DFT results

We ran rigid-ion Morse (force field) on Mg₂Zn₂SiGeO₈ [No. 44] and found that its G_VRH is 91.69 GPa, its VRH Young's modulus is 235.2 GPa, its highest phonon frequency at q = 0 for the cell used in the calculation is 902.0 1/cm, its MgZnSiO₄–MgZnGeO₄ mixing energy (Imma endmembers as reference) is 4.854 meV per atom, its ν_VRH is 0.283 and its longitudinal sound velocity vl (polycrystalline) is 7.862 km s⁻¹.